First-principles data

| Formula | Symmetry | Theory | Mean distance from the Co site to its 14 nearest neighbours [Å] |
|---|---|---|---|
| Ru₃Co₂Al₅ | P2/m, No. 10 | r²SCAN | 2.686 |
| Rh₄CoNiAl₆ | C2/m, No. 12 | r²SCAN | 2.696 |